First-principles data

1. triclinic LaFeAl11 (space group P-1, No. 2), La(Al)[0] defect (next to 8 Al and 1 Fe), 26-atom cell, μi = μi(pure element): WC (remark: doubtful: it includes the strain energy of another functional's geometry) formation energy 1.75 eV
2. Sc4TiSb5, thin (001)-oriented layer, film thickness ~14 Å, {100}-oriented with respect to the parent cubic axes, Zr in place of the outermost Sc: hybrid DFT (HSE06) work function 3.80 eV
3. trigonal HfCo2P2 (space group P-3m1, No. 164): hybrid DFT (HSE06) near-Fermi-level density of states (DOS, window half-width ≈ 0.4 eV) 0.477 states/eV per atom
4. chalcopyrite zinc tin phosphide (space group I-42d, No. 122), Br(P) defect, 1 in every 16 substituted: r²SCAN+rVV10 calculated largest gap near EF 0.414 eV, calculated energy of the lowest unoccupied state relative to the highest occupied state 0.000 eV; vs experiment: ZnSnP2 (chalcopyrite, I-42d): band gap 1.45 eV (300 K, direct, undoped)
5. orthorhombic iron vanadate (space group Imma, No. 74), F(O) defect (next to 1 V), 1 in every 16 substituted: AM05 (remark: doubtful: the moment doesn't fit the electron count, so bands are partly filled on this k-mesh) total spin magnetic moment of the cell 0.543 Bohr magnetons, maximum atom-resolved spin moment 3.786 Bohr magnetons
6. LiO2 (space group Pbca): DFT (LDA) (remark: doubtful: it includes the strain energy of another functional's geometry) formation energy from the elements -1.20 eV per atom
7. tetragonal Rb2NaScBr6 (space group I4/m, No. 87), S(Br) defect (2-fold site), 1 in every 30 substituted: PET-OMat-S (machine-learned potential) substitutional energy 2.07 eV
8. monoclinic Ge4N4SO (space group Cm, No. 8): DFT (LDA) formation energy from the elements -0.55 eV per atom
9. monoclinic Ga5AlPNAs4 (space group Cm, No. 8): DFT (r2SCAN) atomic volume 20.1 Å³ per atom
10. triclinic HfTa2AlC4 (space group P1, No. 1): DFT (LDA) (remark: doubtful: it includes the strain energy of another functional's geometry) formation energy from the elements -0.55 eV per atom
11. hexagonal Y3NiAlS7 (space group P6_3, No. 173), As(S) defect (site 3 of 3), 1 in every 14 substituted: DFT-PBEsol total spin magnetic moment of the cell 2.945 Bohr magnetons, maximum atom-resolved spin moment 0.900 Bohr magnetons
12. rhombohedral Sr3SbO6 (space group R-3, No. 148), Y(Sr) defect (site 1 of 2), 1 in every 12 substituted: DFT (r2SCAN) lattice constant a 5.984 Å, lattice constant c 14.50 Å, average distance from the impurity site to the 6 nearest atoms 2.224 Å, atomic volume change ΔΩ/Ω0 -2.954 %
13. Ba2CoPtO6 (space group I4/mmm), W substituting for Pt, 1 in 4: DFT-PBEsol (remark: not the ground state) near-Fermi-level density of states (DOS, window half-width ≈ 0.4 eV) 0.513 states/eV per atom, spin polarisation of the electronic states near the Fermi level -70.56 %, total spin magnetic moment of the cell 18 Bohr magnetons, maximum atom-resolved spin moment 2.764 Bohr magnetons
14. Co7Pd (space group P-6m2), neutral H interstitial, 24-atom cell: DFT (r2SCAN) near-Fermi-level density of states (DOS, window half-width ≈ 0.4 eV) 0.731 states/eV per atom, spin polarisation of the electronic states near the Fermi level -67.57 %, total spin magnetic moment of the cell 38.87 Bohr magnetons, maximum atom-resolved spin moment 1.977 Bohr magnetons
15. monoclinic Sc5GaN6 (space group C2/m, No. 12), V(Sc)[0] defect (site 3 of 3), 36-atom cell, μi = μi(pure element): mBEEF (remark: doubtful: it includes the strain energy of another functional's geometry) formation energy 9.48 eV
16. rhombohedral Mo3Ir2Cu3 (space group R32, No. 155), V(Ir)[0] defect, 32 atoms/cell: DFT (r2SCAN) mean outward relaxation of the nearest neighbours around the defect -0.031 Å, maximum displacement of a host atom from its unrelaxed position 0.129 Å
17. rhombohedral lanthanum scandate (space group R-3, No. 148): DFT (LDA) formation energy from the elements -3.77 eV per atom
18. Sr2Cu3InGe4 (space group P-4m2), Ga substituting for In, 1 in 4: r²SCAN+SOC (remark: doubtful: it includes the strain energy of another functional's geometry) substitutional energy -0.15 eV
19. (100) monoclinic ordered In0.5Ga0.25Al0.25Te surface (space group C2, No. 5), 10.5-Å-thick slab: HISS (remark: doubtful: the cells may differ in a second way, such as a distortion that only some of them made, so their differences needn't come from the stated change) ionization energy 5.58 eV
20. triclinic Ca4TiN4 (space group P-1, No. 2), Bi(Ti) defect, 1 in every 4 substituted: DFT (r2SCAN) substitutional energy 6.70 eV
21. InGa7Te3Se5 (space group P3m1), S substituting for Se (site 3 of 5), 1 in 15: HSE06+D3(BJ) substitutional energy -0.19 eV
22. tetragonal ordered TiIn0.5Al0.5 (space group P4/mmm, No. 123): DFT-PBEsol C33 181.5 GPa, C44 93.94 GPa, Poisson's ratio (Voigt–Reuss–Hill average) 0.267, speed of sound (longitudinal, polycrystalline) 5.867 km/s, aggregate shear-wave velocity VS 3.307 km/s, Debye temperature from elastic wave velocities 425.3 K
23. tetragonal Y2HfPt3Si4 (space group P-4m2, No. 115), Ni(Pt) defect (8-fold site), 1 in every 9 substituted: BLYP (remark: doubtful: it includes the strain energy of another functional's geometry) substitutional energy 1.19 eV
24. monoclinic VCdI4 (space group C2/m, No. 12), two-dimensional crystal, 1 layer thick: r²SCAN+D3(BJ) formation energy from the elements -0.95 eV per atom